First-principles data

With HSE06-D3(BJ)//r2SCAN+rVV10, we obtain for the reaction Hf* + 2 In(CH3)3(g) → [2 In in Hf's place, with 2 CH3 adsorbed]* + Hf(CH3)4(g) at a top Hf atom (originally bonded to 6 O) on bare monoclinic HfO2(-111) (1.31 nm² cell) (remark: not checked against measurements) an energy change of the conversion reaction of 2.61 eV.
With rev-vdW-DF2//r2SCAN+rVV10, we obtain for the reaction Zr* + 2 BBr3(g) → [2 B in Zr's place, with 2 Br adsorbed]* + ZrBr4(g) at a top Zr atom (originally bonded to 6 O) on bare (-111) surface of monoclinic ZrO2 (periodic surface cell, 1.33 nm² in area) (remark: not checked against measurements) an energy change of the conversion reaction of -5.16 eV.